Q: What does r2SCAN give for Mg1 N6 Sc5 [C2/m]?
A: The reflectivity for light of wavelength 450 nm is 26 %, the reflectivity for light of wavelength 550 nm is 25 %, the reflectivity for light of wavelength 633 nm is 18 % and the reflectivity for light of wavelength 650 nm is 16 %.

Q: What does r2SCAN give for P2 Sc6 Se1 Te3 [C2/m]?
A: The reflectivity for light of wavelength 450 nm is 29 %, the reflectivity for light of wavelength 550 nm is 29 %, the reflectivity for light of wavelength 633 nm is 32 % and the reflectivity for light of wavelength 650 nm is 32 %.

Q: What does r2SCAN give for Cu1 Mg6 Rh5 [Immm]?
A: The reflectivity for light of wavelength 450 nm is 56 %, the reflectivity for light of wavelength 550 nm is 62 %, the reflectivity for light of wavelength 633 nm is 63 % and the reflectivity for light of wavelength 650 nm is 63 %.

Q: What does r2SCAN give for As1 Au7 Ba2 [P-4m2]?
A: The reflectivity for light of wavelength 450 nm is 53 %, the reflectivity for light of wavelength 550 nm is 55 %, the reflectivity for light of wavelength 633 nm is 57 % and the reflectivity for light of wavelength 650 nm is 57 %.

Task: estimate the r2SCAN result for Cu2 O3 Sn1 [Imm2].
Answer: reflectivity for light of wavelength 450 nm 16 %, reflectivity for light of wavelength 550 nm 20 %, reflectivity for light of wavelength 633 nm 22 % and reflectivity for light of wavelength 650 nm 23 %

Task: estimate the r2SCAN result for Mn1 Ni1 Pd1 Pt1 [Pmmm].
Answer: reflectivity for light of wavelength 450 nm 61 %, reflectivity for light of wavelength 550 nm 58 %, reflectivity for light of wavelength 633 nm 54 % and reflectivity for light of wavelength 650 nm 54 %

Task: estimate the r2SCAN result for Fe1 Hf2 Rh1 [P4/mmm].
Answer: reflectivity for light of wavelength 450 nm 46 %, reflectivity for light of wavelength 550 nm 51 %, reflectivity for light of wavelength 633 nm 54 % and reflectivity for light of wavelength 650 nm 54 %

Task: estimate the r2SCAN result for Sc3RuRh2Si3 [Amm2].
Answer: reflectivity for light of wavelength 450 nm 47 %, reflectivity for light of wavelength 550 nm 45 %, reflectivity for light of wavelength 633 nm 49 % and reflectivity for light of wavelength 650 nm 51 %

Task: estimate the r2SCAN result for Pt2 Si1 Y2 [C2/c].
Answer: reflectivity for light of wavelength 450 nm 41 %, reflectivity for light of wavelength 550 nm 49 %, reflectivity for light of wavelength 633 nm 52 % and reflectivity for light of wavelength 650 nm 53 %

Q: What does r2SCAN give for Ba2 In6 Pt1 [P-3m1]?
A: The reflectivity for light of wavelength 450 nm is 56 %, the reflectivity for light of wavelength 550 nm is 64 %, the reflectivity for light of wavelength 633 nm is 63 % and the reflectivity for light of wavelength 650 nm is 63 %.

Task: estimate the r2SCAN result for Ge1 Sb3 Ti5 [P63/mcm].
Answer: reflectivity for light of wavelength 450 nm 46 %, reflectivity for light of wavelength 550 nm 44 %, reflectivity for light of wavelength 633 nm 48 % and reflectivity for light of wavelength 650 nm 48 %

Q: What does r2SCAN give for VIr [Cmcm]?
A: The reflectivity for light of wavelength 450 nm is 62 %, the reflectivity for light of wavelength 550 nm is 63 %, the reflectivity for light of wavelength 633 nm is 62 % and the reflectivity for light of wavelength 650 nm is 62 %.

Task: estimate the r2SCAN result for Ga1 Mg3 Zn2 [Cmmm].
Answer: reflectivity for light of wavelength 450 nm 74 %, reflectivity for light of wavelength 550 nm 75 %, reflectivity for light of wavelength 633 nm 87 % and reflectivity for light of wavelength 650 nm 89 %

Q: What does r2SCAN give for Cu3 Ga1 La3 [Cmcm]?
A: The reflectivity for light of wavelength 450 nm is 54 %, the reflectivity for light of wavelength 550 nm is 63 %, the reflectivity for light of wavelength 633 nm is 63 % and the reflectivity for light of wavelength 650 nm is 63 %.

Q: What does r2SCAN give for ZrMo3B2C2 [Amm2]?
A: The reflectivity for light of wavelength 450 nm is 49 %, the reflectivity for light of wavelength 550 nm is 52 %, the reflectivity for light of wavelength 633 nm is 53 % and the reflectivity for light of wavelength 650 nm is 53 %.

Q: What does r2SCAN give for C1 Hf1 Se1 Ti1 [P-3m1]?
A: The reflectivity for light of wavelength 450 nm is 32 %, the reflectivity for light of wavelength 550 nm is 44 %, the reflectivity for light of wavelength 633 nm is 49 % and the reflectivity for light of wavelength 650 nm is 49 %.